Formula	System	Functional	Remark	Result
EtSH adsorbed on a free monolayer of WSe2	coverage 0.66 per nm², intact	HSE06-D3//r2SCAN+rVV10	not checked against measurements	E_slab+ads − E_slab − E_ads,free -0.51 eV
SiMe3Cl adsorbed on fluorinated bixbyite Y2O3(111), with 3.1 bridging F per nm²	coverage 0.52 per nm², intact	rev-vdW-DF2//r2SCAN+rVV10	not checked against measurements; at best metastable, as a reacted form is lower in r2SCAN+rVV10	E_slab+ads − E_slab − E_ads,free -0.82 eV
AlMe3/Si(100)-(2×1):H with one H on each dimer atom	coverage 0.85 per nm², intact	rev-vdW-DF2//r2SCAN+rVV10	not checked against measurements; counts from the monomer, though the vapour can be largely dimers	E_slab+ads − E_slab − E_ads,free -0.49 eV
AlMe3 adsorbed on α-cristobalite SiO2(101) with 2.4 OSiMe3 and 2.4 OH per nm²	coverage 0.61 per nm², intact	ωB97M-V//r2SCAN+rVV10	not checked against measurements; distant slab atoms move, so it may depend on the cell's size; one of several forms of this termination; counts from the monomer, though the vapour can be largely dimers	E_slab+ads − E_slab − E_ads,free -1.05 eV
HCl on Al/Ni-terminated NiAl(110) with 8.5 preadsorbed Cl atoms/nm²	0.94 nm² cell	r2SCAN+rVV10//rev-vdW-DF2	the same calculation in rev-vdW-DF2 missed its lab check on clean surfaces	chemisorption or physisorption energy (negative if bound) -0.15 eV; change in E_ads with respect to the pristine surface (positive = less strongly bound) 0.09 eV
SiH3N(CH3)2 adsorbed on Si-terminated IrSi(011) (axes b < a < c) precovered with 3.8 PF3 per nm²	1.57 nm² cell	RPBE//rev-vdW-DF2	the same calculation in rev-vdW-DF2 missed its lab check on clean surfaces	chemisorption or physisorption energy (negative if bound) 1.01 eV
SiH2I2 adsorbed on bare anatase TiO2(101)	coverage 0.86 per nm², intact	ωB97M-V//r2SCAN+rVV10	not checked against measurements; at best metastable, as a reacted form is lower in r2SCAN+rVV10	E_slab+ads − E_slab − E_ads,free -0.97 eV
OH adsorbed on β-Si3N4(0001) with 6.0 OH and 6.0 NH per nm²	coverage 0.67 per nm², intact	RPBE-D3//r2SCAN+rVV10	not checked against measurements; a self-trapped state could be lower; the gap nearly closes, so it's sensitive to the cell and method; the surface is metastable, as it has a lower form; at best metastable, as a reacted form is lower in r2SCAN+rVV10	E_slab+ads − E_slab − E_ads,free -1.13 eV
CH₃Cl/CoSi₂(110) with mixed Co/Si termination	-	rev-vdW-DF2	this method missed its lab check	chemisorption or physisorption energy (negative if bound) -0.55 eV; ΔEf (vs. CH₄(g), HCl(g), H₂(g)) 0.30 eV
CH2CCH2 adsorbed on Al-terminated θ-CuAl2(001)	-	optB88-vdW//rev-vdW-DF2	the same calculation in rev-vdW-DF2 missed its lab check	chemisorption or physisorption energy (negative if bound) -2.19 eV; formation energy relative to CH₄(g) and H₂(g) 2.45 eV
Rh(111) with adsorbed H₂ and no other surface species or termination layer	coverage 1.01 per nm², intact	RPBE	the same calculation in r2SCAN+rVV10 missed its lab check; partly dissociated, with a bond stretched by over 18%; at best metastable, as a reacted form is lower in r2SCAN+rVV10	E_slab+ads − E_slab − E_ads,free -0.25 eV
CH₂CHCCH surface species on NiSi(010) with Ni and Si in the outermost layer (axis lengths b < a < c)	-	optB88-vdW//rev-vdW-DF2	the same calculation in rev-vdW-DF2 missed its lab check	chemisorption or physisorption energy (negative if bound) -3.32 eV; formation energy relative to CH₄(g) and H₂(g) 3.47 eV
MeOH adsorbed on bare monoclinic ZrO2(-111)	coverage 0.75 per nm², intact	ωB97M-V//r2SCAN+rVV10	-	E_slab+ads − E_slab − E_ads,free -1.43 eV
ZnEt2 adsorbed on hydroxylated β-Ga2O3(010), with 5.8 terminal OH and 5.8 bridging OH per nm²	coverage 0.73 per nm², intact	ωB97M-V//r2SCAN+rVV10	not checked against measurements	E_slab+ads − E_slab − E_ads,free -1.00 eV
H atom adsorbed on an otherwise clean α-Al₂O₃(1-102) slab	coverage 0.82 per nm²	r2SCAN+rVV10	not checked against measurements	E_slab+ads − E_slab − E_ads,free -0.79 eV; adsorption energy using one-half the total energy of free H₂ as the zero 1.54 eV
atomic F adsorbed on chlorinated monoclinic HfO2(-111), with 2.3 terminal Cl and 6.9 bridging Cl per nm²	coverage 0.76 per nm²	ωB97M-V//r2SCAN+rVV10	not checked against measurements	E_slab+ads − E_slab − E_ads,free -2.98 eV; adsorption energy using one-half the total energy of free F₂ as the zero -2.17 eV
MoOCl₄ adsorbed on Mo(110) already carrying 10.7 NH adsorbates per square nanometre	1.12 nm² cell	r2SCAN+rVV10//rev-vdW-DF2	the same calculation in rev-vdW-DF2 missed its lab check on clean surfaces; the layer rearranges into a higher form than its reference, and a lower one may exist	chemisorption or physisorption energy (negative if bound) -4.04 eV
Ru(10-10) with adsorbed HfCl₄ and no other surface species or termination layer	coverage 1.09 per nm², intact	rev-vdW-DF2	the same calculation in r2SCAN+rVV10 missed its lab check	E_slab+ads − E_slab − E_ads,free -3.96 eV
(2,4-dimethylpentadienyl)(ethylcyclopentadienyl)ruthenium adsorbed on bare TiN(100)	coverage 0.86 per nm², intact	vdW-DF2	the same calculation in r2SCAN+rVV10 missed its lab check	E_slab+ads − E_slab − E_ads,free -0.74 eV
AlN(0001) with NH₂ on three of every four top Al atoms and NH₃ on the fourth, with adsorbed BF₃	coverage 1.00 per nm², intact	r2SCAN+rVV10	not checked against measurements; the slab has an unscreened polarization field	E_slab+ads − E_slab − E_ads,free -1.20 eV
MoO₂Cl₂ on (2×1) Si₀.₅Ge₀.₅(100) with the dimer dangling bonds saturated by hydrogen, one H per dimer atom	coverage 0.82 per nm², intact	RPA@PBEsol//r2SCAN+rVV10	not checked against measurements; one random arrangement of the alloy; at best metastable, as a reacted form is lower in r2SCAN+rVV10	E_slab+ads − E_slab − E_ads,free -0.37 eV
MoF₅/MoSi₂(112) adsorption system (tetragonal phase, Si-terminated, 16.9 Si/nm² preadsorbed)	1.24 nm² cell	r2SCAN+rVV10//rev-vdW-DF2	the same calculation in rev-vdW-DF2 missed its lab check on clean surfaces; the surface itself rearranges; the layer rearranges into a lower form than its reference; an adsorbed state may be short-lived; a ligand has nearly left the adsorbed molecule; the layer has a lower arrangement that the search missed	chemisorption or physisorption energy (negative if bound) -2.06 eV; change in E_ads with respect to the pristine surface (positive = less strongly bound) 1.35 eV
HNEt2 adsorbed on bare Ir(111)	coverage 0.98 per nm², intact	vdW-DF2	the same calculation in r2SCAN+rVV10 missed its lab check	E_slab+ads − E_slab − E_ads,free -1.09 eV
Cu(111) with adsorbed SiCl₄ and no other surface species or termination layer	coverage 1.14 per nm², intact	vdW-DF2	the same calculation in r2SCAN+rVV10 missed its lab check; at best metastable, as a reacted form is lower in r2SCAN+rVV10	E_slab+ads − E_slab − E_ads,free -0.36 eV